DFT results

Formula	Space group	Functional	Remark	Net magnetic moment [μB per atom]
Mo7N24	Im-3m, no. 229	r2SCAN meta-GGA	-	0.00
Mg2MnAl2	I4/mmm	r2SCAN meta-GGA	-	0.67
V2MoS6	P3m1, no. 156	r2SCAN+rVV10	the magnetic order is undecided	0.20
Mn2Ge	P4/nmm	r2SCAN meta-GGA	-	0.00
ZnGa2SiS6	Pna21, no. 33	r2SCAN+rVV10	-	0.00
CaCoCrVSe6	P1	r2SCAN meta-GGA	the magnetic order is undecided	0.41
Ni2SnO5	P-1, no. 2	r2SCAN+U+rVV10	the magnetic order is undecided	0.38
K4Mg2TiIrO6F6	I4/mmm, no. 139	r2SCAN+rVV10	-	0.00